At the r²SCAN level, Pb2Sn2TeS3 (space group P4/mmm) shows a density of 6.509 g/cm^3, an average nearest-neighbour interatomic distance of 3.022 Å, a unit-cell edge length a of 6.079 Å, a c-axis lattice parameter of 6.044 Å, an average distance from S to its 6 nearest neighbors of 3.034 Å and an average distance from Te to its 6 nearest neighbors of 3.034 Å.